## Sc4Pd2AuIn (R-3m)
r2SCAN results
interband part of Im ε(ω) at a photon energy of 3 eV: 7.5
interband part of Im ε(ω) at a photon energy of 5 eV: 11

## La9Mg5Ni4 (P4/mmm)
r2SCAN results
interband part of Im ε(ω) at a photon energy of 3 eV: 11
interband part of Im ε(ω) at a photon energy of 5 eV: 4.5

## Sr2BiZnO5 (Cmc21)
r2SCAN results
interband part of Im ε(ω) at a photon energy of 3 eV: 1.7
interband part of Im ε(ω) at a photon energy of 5 eV: 2.0

## Mg2HfIn4 (Cmmm)
r2SCAN results
interband part of Im ε(ω) at a photon energy of 3 eV: 16
interband part of Im ε(ω) at a photon energy of 5 eV: 5.7